- Sc$_2$C$_3$N$_6$ (C2/m, No. 12): PET-MAD-S 1.6 (machine-learned potential) bulk modulus B$_0$ 117 GPa